Relaxed structures from a DFT study of Li on Al's site next to interstitial H in AlN (P63mc)

They can include metastable forms, forms that only their symmetry keeps from distorting, and reference structures, such as a clean host or a free molecule. Many lattices were held, and may come from another functional. Learned potentials proposed many of the starting structures, and made any amorphous part.

A supercell with the defect (35 Al, 1 H, 1 Li and 36 N atoms, charge -1), relaxed in r2SCAN:
73
Lattice="-7.7678 -2.6908 -4.9789 7.7678 2.6908 -4.9789 4.6607 -8.0725 4.9789" pbc="T T T"
N 1.571 -0.889 -8.078
N -1.553 -0.897 -8.015
Al 0.035 -1.811 -7.457
Li -1.555 -0.901 -5.658
N -1.548 -4.485 -5.568
N 1.562 -4.505 -5.571
N 4.659 -4.478 -5.576
N -3.221 -1.859 -5.617
N 0.114 -1.855 -5.618
N 3.13 -1.792 -5.572
N 4.659 0.897 -5.547
Al 1.545 -6.28 -4.979
Al 4.66 -6.27 -4.98
Al -3.109 -3.567 -4.994
Al 0.006 -3.561 -4.994
Al 3.101 -3.585 -4.986
Al 1.539 -0.91 -4.993
Al 4.667 -0.904 -4.979
Al 6.216 1.796 -4.942
H -1.558 -0.893 -3.907
N -4.664 -6.284 -3.08
N -1.552 -6.276 -3.08
N 1.537 -6.275 -3.094
N 4.67 -6.267 -3.095
N 7.766 -6.279 -3.077
N -3.105 -3.591 -3.078
N 0.003 -3.586 -3.078
N 3.106 -3.594 -3.083
N 6.214 -3.586 -3.083
N 1.562 -0.896 -3.075
N 4.665 -0.914 -3.095
N 7.767 -0.911 -3.095
N -1.553 -0.897 -2.895
Al -3.105 -7.172 -2.496
Al -0.001 -7.179 -2.486
Al 6.208 -7.176 -2.493
Al 3.105 -7.138 -2.476
Al -4.66 -4.488 -2.49
Al -1.551 -4.482 -2.497
Al 1.551 -4.492 -2.487
Al 4.663 -4.484 -2.483
Al 7.766 -4.486 -2.497
Al -3.146 -1.817 -2.462
Al 0.04 -1.814 -2.462
Al 3.115 -1.799 -2.487
Al 6.217 -1.792 -2.485
Al 9.315 -1.795 -2.487
Al 4.626 0.877 -2.478
N -1.578 -9.861 -0.594
N -0.008 -7.175 -0.589
N 6.216 -7.176 -0.595
N 3.106 -7.05 -0.637
N -1.55 -4.484 -0.599
N 1.539 -4.476 -0.592
N 4.677 -4.471 -0.586
N 7.766 -4.486 -0.599
N 10.87 -4.483 -0.569
N 0.001 -1.791 -0.57
N 3.103 -1.82 -0.591
Al 0.015 -8.985 -0.014
Al -1.552 -6.277 -0.004
Al 1.573 -6.291 -0.014
Al 4.639 -6.29 -0.015
Al 7.756 -6.277 -0.003
Al 0.001 -3.591 -0.001
Al 3.105 -3.602 -0.006
Al 6.219 -3.58 -0.003
Al 1.568 -0.891 -0.008
N 1.551 -6.279 1.901
N 4.659 -6.276 1.901
N 7.752 -6.271 1.882
Al 6.212 -7.173 2.491
Al 3.105 -7.131 2.518

A supercell with the defect (35 Al, 1 H, 1 Li and 36 N atoms, charge -1), relaxed in HSE06:
73
Lattice="-7.7678 -2.6908 -4.9789 7.7678 2.6908 -4.9789 4.6607 -8.0725 4.9789" pbc="T T T"
N 1.571 -0.889 -8.078
N -1.553 -0.897 -8.016
Al 0.035 -1.811 -7.458
Li -1.553 -0.9 -5.662
N -1.548 -4.485 -5.567
N 1.562 -4.505 -5.57
N 4.659 -4.478 -5.576
N -3.22 -1.859 -5.618
N 0.113 -1.855 -5.618
N 3.13 -1.792 -5.572
N 4.659 0.897 -5.547
Al 1.544 -6.28 -4.979
Al 4.66 -6.27 -4.98
Al -3.11 -3.567 -4.995
Al 0.007 -3.561 -4.994
Al 3.101 -3.585 -4.986
Al 1.539 -0.911 -4.994
Al 4.667 -0.904 -4.979
Al 6.215 1.796 -4.942
H -1.555 -0.892 -3.905
N -4.664 -6.283 -3.08
N -1.552 -6.276 -3.08
N 1.536 -6.275 -3.094
N 4.67 -6.267 -3.094
N 7.766 -6.279 -3.077
N -3.105 -3.59 -3.078
N 0.003 -3.586 -3.078
N 3.106 -3.594 -3.082
N 6.213 -3.586 -3.083
N 1.561 -0.897 -3.074
N 4.665 -0.914 -3.094
N 7.767 -0.911 -3.094
N -1.553 -0.896 -2.895
Al -3.105 -7.172 -2.496
Al -0.001 -7.179 -2.486
Al 6.208 -7.176 -2.493
Al 3.105 -7.138 -2.477
Al -4.66 -4.488 -2.491
Al -1.551 -4.482 -2.497
Al 1.551 -4.492 -2.487
Al 4.663 -4.484 -2.483
Al 7.766 -4.486 -2.498
Al -3.145 -1.817 -2.461
Al 0.04 -1.814 -2.46
Al 3.115 -1.799 -2.487
Al 6.216 -1.792 -2.485
Al 9.315 -1.796 -2.488
Al 4.626 0.877 -2.479
N -1.578 -9.861 -0.594
N -0.008 -7.175 -0.588
N 6.216 -7.176 -0.595
N 3.106 -7.051 -0.638
N -1.55 -4.484 -0.599
N 1.539 -4.476 -0.592
N 4.677 -4.47 -0.586
N 7.766 -4.486 -0.599
N 10.87 -4.483 -0.567
N 0.001 -1.792 -0.568
N 3.103 -1.82 -0.591
Al 0.016 -8.986 -0.015
Al -1.552 -6.278 -0.005
Al 1.574 -6.291 -0.015
Al 4.639 -6.289 -0.016
Al 7.755 -6.277 -0.004
Al 0.001 -3.591 -0.001
Al 3.105 -3.602 -0.006
Al 6.219 -3.579 -0.003
Al 1.568 -0.891 -0.008
N 1.551 -6.28 1.901
N 4.658 -6.276 1.902
N 7.752 -6.27 1.882
Al 6.212 -7.173 2.49
Al 3.105 -7.131 2.519

A supercell with the defect (35 Al, 1 H, 1 Li and 36 N atoms, charge -1), relaxed in PBEsol:
73
Lattice="-7.7678 -2.6908 -4.9789 7.7678 2.6908 -4.9789 4.6607 -8.0725 4.9789" pbc="T T T"
N 1.57 -0.889 -8.078
N -1.553 -0.897 -8.013
Al 0.036 -1.811 -7.458
Li -1.554 -0.901 -5.683
N -1.548 -4.486 -5.565
N 1.56 -4.504 -5.569
N 4.657 -4.478 -5.575
N -3.211 -1.854 -5.612
N 0.104 -1.849 -5.612
N 3.128 -1.791 -5.57
N 4.662 0.898 -5.549
Al 1.544 -6.28 -4.979
Al 4.659 -6.27 -4.98
Al -3.108 -3.567 -4.994
Al 0.004 -3.561 -4.992
Al 3.099 -3.584 -4.985
Al 1.538 -0.909 -4.992
Al 4.667 -0.903 -4.981
Al 6.216 1.796 -4.942
H -1.553 -0.889 -3.93
N -4.664 -6.284 -3.079
N -1.552 -6.277 -3.079
N 1.537 -6.276 -3.093
N 4.669 -6.267 -3.094
N 7.764 -6.278 -3.076
N -3.106 -3.592 -3.078
N 0.003 -3.588 -3.077
N 3.105 -3.594 -3.081
N 6.212 -3.585 -3.082
N 1.563 -0.895 -3.074
N 4.665 -0.913 -3.094
N 7.766 -0.91 -3.094
N -1.552 -0.896 -2.904
Al -3.105 -7.173 -2.495
Al -0.001 -7.179 -2.484
Al 6.207 -7.177 -2.493
Al 3.105 -7.137 -2.477
Al -4.661 -4.488 -2.49
Al -1.551 -4.483 -2.497
Al 1.551 -4.492 -2.486
Al 4.662 -4.485 -2.481
Al 7.764 -4.485 -2.498
Al -3.144 -1.816 -2.466
Al 0.039 -1.813 -2.464
Al 3.115 -1.799 -2.486
Al 6.216 -1.791 -2.484
Al 9.314 -1.795 -2.487
Al 4.625 0.877 -2.479
N -1.576 -9.859 -0.592
N -0.009 -7.174 -0.586
N 6.217 -7.176 -0.594
N 3.106 -7.062 -0.631
N -1.55 -4.484 -0.598
N 1.539 -4.478 -0.59
N 4.677 -4.474 -0.584
N 7.766 -4.486 -0.599
N 10.87 -4.484 -0.569
N 0.001 -1.79 -0.57
N 3.105 -1.82 -0.59
Al 0.016 -8.984 -0.013
Al -1.554 -6.277 -0.004
Al 1.572 -6.293 -0.013
Al 4.64 -6.292 -0.014
Al 7.757 -6.277 -0.005
Al 0 -3.59 -0.002
Al 3.105 -3.604 -0.005
Al 6.219 -3.581 -0.002
Al 1.569 -0.89 -0.009
N 1.55 -6.279 1.902
N 4.66 -6.276 1.902
N 7.753 -6.27 1.882
Al 6.214 -7.173 2.491
Al 3.105 -7.133 2.516

A supercell with the defect (35 Al, 1 H, 1 Li and 36 N atoms, charge -1), relaxed in RPBE:
73
Lattice="-7.7678 -2.6908 -4.9789 7.7678 2.6908 -4.9789 4.6607 -8.0725 4.9789" pbc="T T T"
N 1.57 -0.889 -8.078
N -1.553 -0.897 -8.013
Al 0.035 -1.811 -7.456
Li -1.553 -0.901 -5.669
N -1.548 -4.486 -5.565
N 1.56 -4.504 -5.569
N 4.657 -4.478 -5.575
N -3.209 -1.852 -5.609
N 0.102 -1.848 -5.609
N 3.128 -1.79 -5.571
N 4.662 0.899 -5.55
Al 1.545 -6.281 -4.98
Al 4.659 -6.27 -4.981
Al -3.108 -3.567 -4.994
Al 0.005 -3.561 -4.993
Al 3.1 -3.584 -4.986
Al 1.538 -0.909 -4.993
Al 4.667 -0.902 -4.981
Al 6.216 1.796 -4.94
H -1.554 -0.89 -3.927
N -4.664 -6.284 -3.079
N -1.552 -6.277 -3.079
N 1.537 -6.277 -3.093
N 4.669 -6.267 -3.093
N 7.764 -6.278 -3.077
N -3.106 -3.592 -3.078
N 0.003 -3.588 -3.078
N 3.105 -3.594 -3.081
N 6.212 -3.585 -3.082
N 1.563 -0.895 -3.074
N 4.665 -0.912 -3.094
N 7.766 -0.91 -3.094
N -1.553 -0.897 -2.91
Al -3.105 -7.173 -2.496
Al 0 -7.179 -2.484
Al 6.207 -7.177 -2.493
Al 3.105 -7.138 -2.474
Al -4.661 -4.488 -2.49
Al -1.551 -4.483 -2.497
Al 1.551 -4.492 -2.487
Al 4.662 -4.485 -2.482
Al 7.764 -4.485 -2.498
Al -3.145 -1.816 -2.468
Al 0.04 -1.813 -2.466
Al 3.115 -1.798 -2.486
Al 6.216 -1.791 -2.484
Al 9.314 -1.795 -2.487
Al 4.626 0.878 -2.476
N -1.576 -9.859 -0.593
N -0.009 -7.175 -0.586
N 6.217 -7.176 -0.594
N 3.106 -7.065 -0.628
N -1.55 -4.484 -0.598
N 1.539 -4.477 -0.591
N 4.677 -4.473 -0.584
N 7.766 -4.486 -0.599
N 10.871 -4.485 -0.57
N 0 -1.79 -0.571
N 3.104 -1.82 -0.59
Al 0.016 -8.984 -0.013
Al -1.553 -6.277 -0.004
Al 1.572 -6.293 -0.014
Al 4.64 -6.292 -0.014
Al 7.758 -6.277 -0.005
Al 0 -3.589 -0.002
Al 3.105 -3.604 -0.006
Al 6.219 -3.581 -0.002
Al 1.568 -0.89 -0.01
N 1.549 -6.279 1.901
N 4.66 -6.276 1.902
N 7.754 -6.27 1.882
Al 6.214 -7.173 2.491
Al 3.105 -7.133 2.514
